DFT results

TaIr (P4/mmm) by r2SCAN → net moment 0.00 μB per atom
Rb4Cu2HgO4 (C2/m) by r²SCAN+U → net moment 0.00 μB per atom
TlPb2 (P-3m1) by PBEsol → net moment 0.00 μB per atom
Lu4HfGe2O12 (C2/m) by HSE06 → net moment 0.00 μB per atom
CaTa2N4 (C2/m) by r2SCAN → net moment 0.00 μB per atom
SbICl2 (P21/m) by HSE06+D3 → net moment 0.00 μB per atom
Sc2In2Te3Se (R-3m) by r2SCAN → net moment 0.00 μB per atom
Sc3BN (R-3m) by r2SCAN → net moment 0.00 μB per atom